With harmonic transition-state theory on r2SCAN+rVV10//rev-vdW-DF2, we obtain for the transfer of one iodine atom from AlI$_3$* to the surface, leaving AlI$_2$*, on Al/Ir-terminated IrAl(110) at an initial coverage of 3.9 Al* per nm² (1.02 nm² cell) (remark: the same calculation in rev-vdW-DF2 missed its lab check on clean surfaces' barriers; may be too fast, as any rise to the separated fragments isn't counted) a log10 of the reaction probability per collision from the gas (300 °C) of 0.0.